With DFT-r2SCAN, we obtain for an O atom (bonded to 2 In and 2 Zn; 3.02 Å from the defect) at interstitial H (charge -1; as H on metal; nearest metals Zn at 1.6 Å, Ga at 1.8 Å, Ga at 2.7 Å, In at 3.1 Å and Ga at 3.3 Å) in amorphous InGaZnO4 (remark: not checked against measurements; a learned potential made the glass; usually not the lowest form at this charge; without the cell's charged background, about 0.2 eV higher per unit of positive charge; with the core hole its sign may differ) an O 1s XPS binding energy shift (initial-state approximation) referenced to the mean of all O sites in the defect-free film of 0.40 eV and an initial-state contribution to the O 1s binding energy shift, referenced to the same atom with no defect present of -0.05 eV.